First-principles data

r2SCAN predicts that a (031)-oriented orthorhombic Rh₅Fe₂Si surface (Pbam) has a surface energy σ of 2.33 J m-2.
r2SCAN gives a (001)-oriented orthorhombic CuPd₂Ti surface (Pmmn) a surface energy σ of 1.61 J m-2.
r2SCAN predicts that a (331)-oriented cubic Cd₈Te₇S surface (F4̄3m) has a surface energy σ of 0.36 J m-2.
PBEsol gives a (011̄3)-oriented trigonal AlSiCN surface (P3m1) (remark: may be polar) a surface energy σ of 2.93 J m-2.
r2SCAN gives a (010)-oriented monoclinic ZnTeO₄ surface (P2/c) a surface energy σ of 0.70 J m-2.
r2SCAN gives a (211)-oriented cubic Ge₃P₄ surface (P4̄3m) (remark: may be polar) a surface energy σ of 0.74 J m-2.
r2SCAN predicts that a (213̄0)-oriented hexagonal AgYO₂ surface (P6₃/mmc) has a surface energy σ of 1.01 J m-2.
r2SCAN gives a (201)-oriented tetragonal NiCoSi₄ surface (P4/mmm) (non-spin-polarized) a surface energy σ of 1.72 J m-2.
r2SCAN predicts that a (110)-oriented tetragonal Hg₃AuMg₄ surface (P4/mmm) has a surface energy σ of 0.67 J m-2.
r2SCAN predicts that a (101̄2)-oriented hexagonal Ni₆LiSi₄ surface (P6̄m2) (non-spin-polarized) has a surface energy σ of 1.75 J m-2.
r2SCAN predicts that a (100)-oriented orthorhombic Al₃Ag₇ surface (Pmmn) has a surface energy σ of 1.03 J m-2.
r2SCAN gives a (011)-oriented orthorhombic AlCoSc surface (Amm2) a surface energy σ of 1.68 J m-2.
r2SCAN gives a (100)-oriented B2 AlSc surface a surface energy σ of 1.61 J m-2.
r²SCAN+rVV10 gives a (011)-oriented orthorhombic tetraindium tritelluride surface (Pnnm) (remark: perhaps lowered by a distortion) a surface energy σ of 0.43 J m-2.
r2SCAN predicts that a (211)-oriented tetragonal Ni₅SiB surface (P4/nbm) (non-spin-polarized) has a surface energy σ of 2.40 J m-2.
r²SCAN+rVV10 gives the (0001) surface of Ta2Cr3Si (P63/mmc) (no spin) a surface energy σ of 3.94 J m-2.
r2SCAN gives a (010)-oriented triclinic Co₇Ge₈WTe₈ surface (P1) a surface energy σ of 0.74 J m-2.
r2SCAN gives a (010)-oriented orthorhombic Bi₃RhMn surface (Cmmm) a surface energy σ of 0.11 J m-2.
r2SCAN gives a (111)-oriented cubic Au₆PtBa₁₂ surface (Im3̄) a surface energy σ of 0.31 J m-2.
r2SCAN predicts that the (111) surface of Cu9Al27BiAs17Se18 (Pmm2) (remark: may be polar) has a surface energy σ of 0.80 J m-2.
r²SCAN+rVV10 predicts that a (101̄0)-oriented hexagonal GaNbZr surface (P6₃/mmc) has a surface energy σ of 2.40 J m-2.
r2SCAN predicts that a (112̄0)-oriented trigonal RhMn₂Ti₃ surface (P3̄m1) has a surface energy σ of 2.07 J m-2.
r2SCAN gives the (110) surface of Cu2Ta4O11 (C2/c) a surface energy σ of 1.19 J m-2.
r²SCAN+rVV10 predicts that the (100) surface of AgZnGaSe3 (Cm) (remark: may be polar) has a surface energy σ of 0.62 J m-2.